Simulation summary

According to r2SCAN+rVV10, single-layer SnS-type PbGeSe2 with upper Ge/Se and lower Pb/Se atoms (fixed-lattice uniform reversal, at the transition state) (remark: not checked against measurements) has a d_min(Pb–Se) for Pb with CN = 5 of 2.75 angstrom, a longest Pb–Se bond length (5-fold coordinated Pb) of 3.09 angstrom, a d_min(Ge–Se) for Ge with CN = 5 of 2.50 angstrom and a longest Ge–Se bond length (5-fold coordinated Ge) of 3.36 angstrom.